formula; case; theory; remark; length of the newly formed Ni-O bond in the product [Å]
α-cristobalite SiO2(101) surface with a single-silanol density of 4.9 nm⁻²; "reaction O-Ni(iPr-amd)* + H2O + H2O → O-Ni(OH)* + HiPr-amd + H2O (co-reactant's ligand exchange; following O-H* + Ni(iPr-amd)2 → O-Ni(iPr-amd)* + HiPr-amd; the grafted Ni is bonded to one O and one OH of the surface; iPr-amd = N,N'-diisopropylacetamidinato), 1.63 nm² cell"; r2SCAN+rVV10; "the reference surface isn't in its lowest form; the reference surface relaxed to a lower form"; 1.79